Simulation summary

The (001) surface of ZrGe in Pnma was studied in DFT (r2SCAN), where its surface formation energy equals 1.4 J/m2.